Simulation summary

| crystal | space group | theory | result |
|---|---|---|---|
| Mg$_3$YFeZn | Cmmm, No. 65 | PBE | maximum site-projected spin moment 2.060 μB |
| Ba$_4$VRe$_2$O$_{12}$ | R$\bar{3}$m, No. 166 | PBE+U | ΔE$_f$ -2.78 eV/atom |